DFT results

r2SCAN gives ZnAlAsS [R3m, no. 160] a volumetric mass density of 3.90 g/cc, an energy above the convex hull of competing phases of 2 meV per atom and an E_coh of 3.52 eV atom⁻¹.
r2SCAN predicts that B20 PtAl [P213, no. 198] has a volumetric mass density of 12.70 g/cc, an energy above the convex hull of competing phases of -82 meV per atom, an E_coh of 5.75 eV atom⁻¹ and a density of states at the Fermi level of 0.14 per eV per atom. As measured, PtAl (P213) has a density of 12.8 g/cm³ (X-ray).
r2SCAN predicts that Ta2ReRu [Fm-3m] has a volumetric mass density of 16.93 g/cc, an energy above the convex hull of competing phases of 32 meV per atom, an E_coh of 7.81 eV atom⁻¹ and a density of states at the Fermi level of 0.64 per eV per atom.
r2SCAN predicts that La2Mn3FeSi4 [P-4m2] has a volumetric mass density of 5.65 g/cc, an energy above the convex hull of competing phases of 12 meV per atom, an E_coh of 4.68 eV atom⁻¹ and a density of states at the Fermi level of 0.27 per eV per atom.
r2SCAN predicts that Bi7Ru16NbO48 [P-31m, no. 162] has a volumetric mass density of 7.32 g/cc, an energy above the convex hull of competing phases of 57 meV per atom and an E_coh of 4.83 eV atom⁻¹.
r2SCAN predicts that Nb3Ir [Pm-3n] has a volumetric mass density of 11.46 g/cc, an energy above the convex hull of competing phases of -115 meV per atom, an E_coh of 7.07 eV atom⁻¹ and a density of states at the Fermi level of 0.54 per eV per atom. In experiments on it, the density is 11.52 g/cm³.
r2SCAN+rVV10 predicts that InAl2P3 [Cc, no. 9] has a volumetric mass density of 3.30 g/cc, an energy above the convex hull of competing phases of 3 meV per atom and an E_coh of 4.06 eV atom⁻¹.
r2SCAN+rVV10 gives Fe3Sb2O4Br4 [Cmce] a volumetric mass density of 4.77 g/cc, an energy above the convex hull of competing phases of 56 meV per atom and an E_coh of 4.02 eV atom⁻¹.
r2SCAN gives Ra2Ga2O5 [Pbca, no. 61] a volumetric mass density of 7.32 g/cc, an energy above the convex hull of competing phases of 44 meV per atom and an E_coh of 4.98 eV atom⁻¹.
r2SCAN+rVV10 predicts that Mg2SnSe4 [Pnma] has a volumetric mass density of 4.59 g/cc, an energy above the convex hull of competing phases of 11 meV per atom and an E_coh of 3.58 eV atom⁻¹.
r2SCAN+rVV10 gives K2Pb2Ge2O7 [P-3, no. 147] a volumetric mass density of 5.56 g/cc, an energy above the convex hull of competing phases of -33 meV per atom and an E_coh of 4.58 eV atom⁻¹.
r2SCAN+rVV10 predicts that EuZn5 [P6/mmm, no. 191] has a volumetric mass density of 7.71 g/cc, an energy above the convex hull of competing phases of -20 meV per atom, an E_coh of 2.10 eV atom⁻¹ and a density of states at the Fermi level of 0.47 per eV per atom.
PBEsol gives VMo3 [Fm-3m, no. 225] a volumetric mass density of 9.57 g/cc, an energy above the convex hull of competing phases of 3 meV per atom and a density of states at the Fermi level of 0.53 per eV per atom.
r2SCAN predicts that CaAg2S2 [P-3m1] has a volumetric mass density of 5.13 g/cc, an energy above the convex hull of competing phases of 21 meV per atom and an E_coh of 3.78 eV atom⁻¹.
r2SCAN gives tetragonal TiSnO3 a volumetric mass density of 5.37 g/cc and an E_coh of 5.76 eV atom⁻¹.
r2SCAN0 gives Ca23ZnZr4O32 [Amm2, no. 38] a volumetric mass density of 3.62 g/cc and an energy above the convex hull of competing phases of 33 meV per atom.